At the DFT (PBE) level, Sn substituting for In in Mg5In (P-62m) (1 in 6) (remark: doubtful) shows a density of states within about 0.4 eV of the Fermi level of 0.381 states/eV per atom.

At the DFT (PBE) level, an O_i^{×} center in C3Nb2W2 (I4/mmm, no. 139) (35-atom supercell) shows a density of states within about 0.4 eV of the Fermi level of 0.437 states/eV per atom.

According to DFT (PBEsol), a V_Si^{×} center (site 4 of 4) in ordered Si0.5Ge0.375Sn0.125 (P3m1, no. 156) (32-atom supercell) has a density of states within about 0.4 eV of the Fermi level of 0.184 states/eV per atom.

According to PBE+D3, a Sb_Ge center (site 5 of 6) in ordered Sn0.4Ge0.6 (Cm, no. 8) (16.7% Sb doping) (remark: doubtful) has a density of states within about 0.4 eV of the Fermi level of 0.280 states/eV per atom.

At the DFT (PBEsol) level, a V_Si^{×} center (site 2 of 2) in C4MoSi2W (P3m1, no. 156) (32-atom supercell) shows a density of states within about 0.4 eV of the Fermi level of 0.425 states/eV per atom.

According to DFT (LDA), a Mo_Ti center in HfN3Ti2 (P-3m1, no. 164) (12.5% Mo doping) has a density of states within about 0.4 eV of the Fermi level of 0.379 states/eV per atom.

At the DFT (PBE) level, a V_Cs^{×} center in CsFeSe2 (Immm, no. 71) (32-atom supercell) shows a density of states within about 0.4 eV of the Fermi level of 0.564 states/eV per atom, a net spin moment of the cell of 22.05 μB and a largest spin moment on one atom of 2.376 μB.

At the DFT (r2SCAN) level, a V_Si^{×} center in B27 SiTi (32-atom supercell) shows a density of states within about 0.4 eV of the Fermi level of 0.524 states/eV per atom.

At the rVV10 level, NbSe8W3 (Pmm2, no. 25) shows a density of states within about 0.4 eV of the Fermi level of 0.320 states/eV per atom.

According to vdW-DF-cx, C5Nb3W3 (Cm, no. 8) has a density of states within about 0.4 eV of the Fermi level of 0.411 states/eV per atom.

According to DFT (PBE), Co3FeNi2P4 (Pm, no. 6) has a density of states within about 0.4 eV of the Fermi level of 0.403 states/eV per atom, a spin polarisation near the Fermi level of -20.54 % and a largest spin moment on one atom of 0.634 μB.

According to LDA (VWN), an As_Sn center in cubic Nb3Sn (25% As doping) (remark: doubtful) has a density of states within about 0.4 eV of the Fermi level of 0.905 states/eV per atom.

At the rSCAN level, Au substituting for Ag (9-fold site) in MgYAg (P31m) (1 in 9) shows a density of states within about 0.4 eV of the Fermi level of 0.792 states/eV per atom.

At the DFT (r2SCAN) level, a Si_Al^{×} center in AlLiSi (P4/nmm, no. 129) (24-atom supercell) shows a density of states within about 0.4 eV of the Fermi level of 0.137 states/eV per atom.

According to r2SCAN+rVV10, N4NbZr3 (Cmmm, no. 65) has a density of states within about 0.4 eV of the Fermi level of 0.350 states/eV per atom.

According to SCAN, Ti5V3Si8 (Cmmm) has a density of states within about 0.4 eV of the Fermi level of 0.605 states/eV per atom.